First-principles data

Within r²SCAN, monoclinic NbGdO4 in P2/c, no. 13 is found to have a number of electrons in occupied 5d states per Gd atom of 1.1, a Gd 5d-band center vs. VBM (occupied states) of -2.84 eV, a number of electrons in occupied 4f states per Gd atom of 7.1, a Gd 4f-band center vs. VBM (occupied states) of -2.08 eV, a number of electrons in occupied 4d states per Nb atom of 2.5 and a Nb 4d-band center vs. VBM (occupied states) of -3.49 eV.
Within r²SCAN, monoclinic PdLa2Si in P21/m, no. 11 is found to have a number of electrons in occupied 5d states per La atom of 2.0, an EF-referenced center of mass of the occupied La 5d partial DOS of -1.97 eV, a number of electrons in occupied 4f states per La atom of 0.2, an EF-referenced center of mass of the occupied La 4f partial DOS of -1.61 eV, a number of electrons in occupied 4d states per Pd atom of 9.2 and an EF-referenced center of mass of the occupied Pd 4d partial DOS of -3.43 eV.
rhombohedral Ir3Ca2Ge in R-3m, no. 166 was studied in r²SCAN, where its number of electrons in occupied 5d states per Ir atom equals 8.3, its EF-referenced center of mass of the occupied Ir 5d partial DOS equals -2.46 eV, its number of electrons in occupied 4s states per Ge atom equals 1.5, its EF-referenced center of mass of the occupied Ge 4s partial DOS equals -9.53 eV, its number of electrons in occupied 4p states per Ge atom equals 3.1 and its EF-referenced center of mass of the occupied Ge 4p partial DOS equals -4.06 eV.
orthorhombic Ba2Ge2Se5 in Pnma, no. 62 was studied in r²SCAN+rVV10, where its number of electrons in occupied 5p states per Ba atom equals 6.0, its Ba 5p-band center vs. VBM (occupied states) equals -12.66 eV, its number of electrons in occupied 4s states per Ge atom equals 1.5, its Ge 4s-band center vs. VBM (occupied states) equals -7.91 eV, its number of electrons in occupied 4p states per Ge atom equals 2.2 and its number of electrons in occupied 4p states per Se atom equals 4.8.
hexagonal AgZr6Te2 in P-62m, no. 189 was studied in r²SCAN, where its number of electrons in occupied 4d states per Zr atom equals 3.2, its EF-referenced center of mass of the occupied Zr 4d partial DOS equals -1.75 eV, its number of electrons in occupied 4d states per Ag atom equals 9.6, its EF-referenced center of mass of the occupied Ag 4d partial DOS equals -5.86 eV, its number of electrons in occupied 5s states per Te atom equals 1.6 and its EF-referenced center of mass of the occupied Te 5s partial DOS equals -13.16 eV.
Within r²SCAN, cubic GaPdIrMg in F-43m, no. 216 is found to have a number of electrons in occupied 5d states per Ir atom of 8.4, an EF-referenced center of mass of the occupied Ir 5d partial DOS of -2.79 eV, a number of electrons in occupied 4d states per Pd atom of 9.4, an EF-referenced center of mass of the occupied Pd 4d partial DOS of -3.80 eV, a number of electrons in occupied 4s states per Ga atom of 1.2 and an EF-referenced center of mass of the occupied Ga 4s partial DOS of -7.70 eV.
Within r²SCAN+rVV10, orthorhombic SO2ClF in Pca21, no. 29 is found to have a number of electrons in occupied 3p states per S atom of 1.4, a S 3p-band center vs. VBM (occupied states) of -5.85 eV, a number of electrons in occupied 3p states per Cl atom of 5.1, a Cl 3p-band center vs. VBM (occupied states) of -1.37 eV, a number of electrons in occupied 2p states per O atom of 4.7 and an O 2p-band center vs. VBM (occupied states) of -2.34 eV.
Within r²SCAN, Zn3As2O6 in Pbam is found to have a number of electrons in occupied 3d states per Zn atom of 9.9, a Zn 3d-band center vs. VBM (occupied states) of -4.72 eV, a number of electrons in occupied 4s states per As atom of 1.3, an As 4s-band center vs. VBM (occupied states) of -6.73 eV, a number of electrons in occupied 4p states per As atom of 1.7 and an As 4p-band center vs. VBM (occupied states) of -3.78 eV.
orthorhombic BiGa4 in Imma, no. 74 was studied in r²SCAN, where its number of electrons in occupied 4s states per Ga atom equals 1.2, its EF-referenced center of mass of the occupied Ga 4s partial DOS equals -5.52 eV, its number of electrons in occupied 4p states per Ga atom equals 1.8, its EF-referenced center of mass of the occupied Ga 4p partial DOS equals -4.11 eV, its number of electrons in occupied 6s states per Bi atom equals 1.8 and its EF-referenced center of mass of the occupied Bi 6s partial DOS equals -10.56 eV.
tetragonal AuCs2Br5 in I4mm, no. 107 was studied in r²SCAN+rVV10, where its number of electrons in occupied 5p states per Cs atom equals 6.0, its Cs 5p-band center vs. VBM (occupied states) equals -7.20 eV, its number of electrons in occupied 5d states per Au atom equals 9.2, its Au 5d-band center vs. VBM (occupied states) equals -4.04 eV, its number of electrons in occupied 4p states per Br atom equals 5.5 and its Br 4p-band center vs. VBM (occupied states) equals -1.87 eV.
tetragonal Co2Mg2Ge in P4/mbm, no. 127 was studied in r²SCAN, where its number of electrons in occupied 3d states per Co atom equals 8.0, its EF-referenced center of mass of the occupied Co 3d partial DOS equals -2.44 eV, its number of electrons in occupied 4s states per Ge atom equals 1.6, its EF-referenced center of mass of the occupied Ge 4s partial DOS equals -9.72 eV, its number of electrons in occupied 4p states per Ge atom equals 3.6 and its EF-referenced center of mass of the occupied Ge 4p partial DOS equals -4.09 eV.
Within r²SCAN, monoclinic Fe2ZrScSi2C in Cm, no. 8 is found to have a number of electrons in occupied 3p states per Si atom of 3.0, an EF-referenced center of mass of the occupied Si 3p partial DOS of -3.68 eV, a number of electrons in occupied 2p states per C atom of 3.3 and an EF-referenced center of mass of the occupied C 2p partial DOS of -4.41 eV.
tetragonal Rh4La2P3 in I-4m2, no. 119 was studied in r²SCAN, where its number of electrons in occupied 3p states per P atom equals 3.5 and its EF-referenced center of mass of the occupied P 3p partial DOS equals -4.23 eV.
Within r²SCAN, RbH2PO2 in Pnma is found to have a number of electrons in occupied 4p states per Rb atom of 6.0, a Rb 4p-band center vs. VBM (occupied states) of -8.17 eV, a number of electrons in occupied 1s states per H atom of 1.1, a H 1s-band center vs. VBM (occupied states) of -3.71 eV, a number of electrons in occupied 3p states per P atom of 1.9 and a P 3p-band center vs. VBM (occupied states) of -4.66 eV.
tetragonal GaNi14Mo in P4/mmm, no. 123 was studied in r²SCAN, where its number of electrons in occupied 4d states per Mo atom equals 5.4, its EF-referenced center of mass of the occupied Mo 4d partial DOS equals -3.55 eV, its number of electrons in occupied 3d states per Ni atom equals 8.8, its EF-referenced center of mass of the occupied Ni 3d partial DOS equals -2.23 eV, its number of electrons in occupied 4s states per Ga atom equals 1.3 and its EF-referenced center of mass of the occupied Ga 4s partial DOS equals -8.06 eV.
Within r²SCAN, cubic GeSe2O6 in Pa-3, no. 205 is found to have a number of electrons in occupied 2p states per O atom of 4.9 and an O 2p-band center vs. VBM (occupied states) of -2.56 eV.
Within r²SCAN, PrCuSn2 in Cmcm is found to have a number of electrons in occupied 5d states per Pr atom of 2.3, an EF-referenced center of mass of the occupied Pr 5d partial DOS of -2.38 eV, a number of electrons in occupied 3d states per Cu atom of 9.7, an EF-referenced center of mass of the occupied Cu 3d partial DOS of -3.80 eV, a number of electrons in occupied 5s states per Sn atom of 1.4 and an EF-referenced center of mass of the occupied Sn 5s partial DOS of -8.05 eV.
tetragonal SnZnAg2 in P4/mmm, no. 123 was studied in r²SCAN, where its number of electrons in occupied 5p states per Sn atom equals 3.4 and its EF-referenced center of mass of the occupied Sn 5p partial DOS equals -3.47 eV.
monoclinic HfCdK2S4 in P2/m, no. 10 was studied in r²SCAN, where its number of electrons in occupied 3p states per K atom equals 6.0, its K 3p-band center vs. VBM (occupied states) equals -13.67 eV, its number of electrons in occupied 4d states per Cd atom equals 10, its Cd 4d-band center vs. VBM (occupied states) equals -7.75 eV, its number of electrons in occupied 5d states per Hf atom equals 2.5 and its number of electrons in occupied 3p states per S atom equals 5.0.
orthorhombic Bi3Hf4Te in Pmmn, no. 59 was studied in r²SCAN+rVV10, where its number of electrons in occupied 5s states per Te atom equals 1.7, its EF-referenced center of mass of the occupied Te 5s partial DOS equals -12.11 eV, its number of electrons in occupied 5p states per Te atom equals 4.2 and its EF-referenced center of mass of the occupied Te 5p partial DOS equals -3.86 eV.
Within r²SCAN, orthorhombic Zn8Cu3La3 in Immm, no. 71 is found to have a number of electrons in occupied 3d states per Zn atom of 9.9 and an EF-referenced center of mass of the occupied Zn 3d partial DOS of -7.44 eV.
Within r²SCAN, orthorhombic IrGe in Pnma, no. 62 is found to have a number of electrons in occupied 5d states per Ir atom of 8.1, an EF-referenced center of mass of the occupied Ir 5d partial DOS of -2.95 eV, a number of electrons in occupied 4s states per Ge atom of 1.4, an EF-referenced center of mass of the occupied Ge 4s partial DOS of -9.38 eV, a number of electrons in occupied 4p states per Ge atom of 2.7 and an EF-referenced center of mass of the occupied Ge 4p partial DOS of -4.26 eV.
monoclinic CaGeSe2 in P21/m, no. 11 was studied in r²SCAN+rVV10, where its number of electrons in occupied 4s states per Ge atom equals 1.9, its Ge 4s-band center vs. VBM (occupied states) equals -6.95 eV, its number of electrons in occupied 4p states per Ge atom equals 1.9, its number of electrons in occupied 4p states per Se atom equals 4.9 and its Se 4p-band center vs. VBM (occupied states) equals -2.75 eV.
Within r²SCAN, tetragonal Ga2Au2Y in I4/mmm, no. 139 is found to have a number of electrons in occupied 4d states per Y atom of 2.0, an EF-referenced center of mass of the occupied Y 4d partial DOS of -2.32 eV, a number of electrons in occupied 5d states per Au atom of 9.6, an EF-referenced center of mass of the occupied Au 5d partial DOS of -5.14 eV, a number of electrons in occupied 4s states per Ga atom of 1.2 and an EF-referenced center of mass of the occupied Ga 4s partial DOS of -7.21 eV.
orthorhombic CuPd8Ge2 in Immm, no. 71 was studied in r²SCAN, where its number of electrons in occupied 4d states per Pd atom equals 9.3, its EF-referenced center of mass of the occupied Pd 4d partial DOS equals -2.82 eV, its number of electrons in occupied 3d states per Cu atom equals 9.8, its EF-referenced center of mass of the occupied Cu 3d partial DOS equals -2.06 eV, its number of electrons in occupied 4s states per Ge atom equals 1.4 and its EF-referenced center of mass of the occupied Ge 4s partial DOS equals -9.41 eV.
tetragonal InRhNi2B in P4/mmm, no. 123 was studied in r²SCAN, where its number of electrons in occupied 5p states per In atom equals 2.2, its EF-referenced center of mass of the occupied In 5p partial DOS equals -3.92 eV, its number of electrons in occupied 2p states per B atom equals 2.6 and its EF-referenced center of mass of the occupied B 2p partial DOS equals -4.98 eV.
Cs2RbIrO4 in I-4m2 was studied in r²SCAN, where its number of electrons in occupied 5p states per Cs atom equals 5.9, its Cs 5p-band center vs. VBM (occupied states) equals -8.12 eV, its number of electrons in occupied 4p states per Rb atom equals 6.0, its Rb 4p-band center vs. VBM (occupied states) equals -10.83 eV, its number of electrons in occupied 5d states per Ir atom equals 6.4 and its Ir 5d-band center vs. VBM (occupied states) equals -4.11 eV.
orthorhombic Ga3AuSc2 in Pmm2, no. 25 was studied in r²SCAN, where its number of electrons in occupied 4p states per Ga atom equals 2.4 and its EF-referenced center of mass of the occupied Ga 4p partial DOS equals -3.34 eV.
triclinic Ba2Se3S in P1, no. 1 was studied in r²SCAN+rVV10, where its number of electrons in occupied 5p states per Ba atom equals 6.0, its Ba 5p-band center vs. VBM (occupied states) equals -12.40 eV, its number of electrons in occupied 4p states per Se atom equals 4.8, its Se 4p-band center vs. VBM (occupied states) equals -2.10 eV, its number of electrons in occupied 3p states per S atom equals 4.9 and its S 3p-band center vs. VBM (occupied states) equals -2.33 eV.
Within r²SCAN, tetragonal GaInS2 in I4/mcm, no. 140 is found to have a number of electrons in occupied 5s states per In atom of 1.3, an EF-referenced center of mass of the occupied In 5s partial DOS of -4.31 eV, a number of electrons in occupied 5p states per In atom of 1.5, a number of electrons in occupied 4s states per Ga atom of 0.9, an EF-referenced center of mass of the occupied Ga 4s partial DOS of -8.20 eV and a number of electrons in occupied 4p states per Ga atom of 1.7.
Within r²SCAN, La2Pd3GaAs4 in P-4m2 is found to have a number of electrons in occupied 4s states per Ga atom of 1.2, an EF-referenced center of mass of the occupied Ga 4s partial DOS of -6.34 eV, a number of electrons in occupied 4p states per Ga atom of 1.8, a number of electrons in occupied 4s states per As atom of 1.6, an EF-referenced center of mass of the occupied As 4s partial DOS of -11.56 eV and a number of electrons in occupied 4p states per As atom of 3.5.
Nb2Ni9Zn in P4/mmm was studied in r²SCAN, where its number of electrons in occupied 4d states per Nb atom equals 4.4, its EF-referenced center of mass of the occupied Nb 4d partial DOS equals -3.98 eV, its number of electrons in occupied 3d states per Ni atom equals 8.8, its EF-referenced center of mass of the occupied Ni 3d partial DOS equals -2.55 eV, its number of electrons in occupied 3d states per Zn atom equals 10 and its EF-referenced center of mass of the occupied Zn 3d partial DOS equals -7.57 eV.